First-principles data

LaRuIn₅ intermetallic (space group P4/mmm, tetragonal), La(In)× (11-fold site), 28-atom simulation cell; optB88-vdW; density of states N(E) averaged over approximately EF ± 0.4 eV: 0.455 states/eV per atom
FeTiZr₃Hf₂Se₂ (space group Cm, monoclinic); AM05; density of states N(E) averaged over approximately EF ± 0.4 eV: 0.800 states/eV per atom
Y4Ag3Ga (space group R-3m), neutral Y vacancy (next to 7 Ag and 1 Ga), 32-atom cell; r²SCAN+D3(BJ); density of states N(E) averaged over approximately EF ± 0.4 eV: 0.686 states/eV per atom
ordered Sn₀.₁Ge₀.₉ (space group I4̄m2, tetragonal), V(Ge)× (site 5 of 5), 30-atom simulation cell; GFN1-xTB (tight binding); density of states N(E) averaged over approximately EF ± 0.4 eV: 0.292 states/eV per atom